Within DFT (PBE), Ba2CoNbO6 [P4/mmm] is found to have a formation enthalpy of -2.38 eV atom⁻¹.
Within DFT (PBE), ilmenite CdSnO$_{3}$ [R$\bar{3}$, No. 148] is found to have a formation enthalpy of -1.41 eV atom⁻¹.
ScBiFe$_{2}$O$_{6}$ [R3, No. 146] (moments aligned ferromagnetically) was studied in AM05 (remark: doubtful: it includes the strain energy of another functional's geometry), where its formation enthalpy equals -1.69 eV atom⁻¹.
rock salt ScN [Fm$\bar{3}$m, No. 225] was studied in DFT-LDA (remark: doubtful: it includes the strain energy of another functional's geometry), where its formation enthalpy equals -2.31 eV atom⁻¹. In the lab, ScN (Fm-3m) shows a formation enthalpy of -75 kcal/mol (298 K).
Within AM05, ordered W$_{0.375}$Mo$_{0.625}$N [Pmm2, No. 25] (Pmm2 ordered phase, 56% dissimilar pairs) (remark: doubtful: it includes the strain energy of another functional's geometry) is found to have a formation enthalpy of -0.64 eV atom⁻¹.
Ni$_{3}$AuAl [P2$_{1}$3, No. 198] was studied in DFT (PBE), where its formation enthalpy equals -0.13 eV atom⁻¹.
Within PET-OMat-S (machine-learned potential), Mn$_{3}$Zn$_{2}$Tl [P4/mmm, No. 123] is found to have a formation enthalpy of 0.22 eV atom⁻¹.
Within DFT (PBEsol), Ta$_{2}$CrC$_{2}$ [R$\bar{3}$m, No. 166] (moments aligned ferromagnetically) is found to have a formation enthalpy of -0.32 eV atom⁻¹.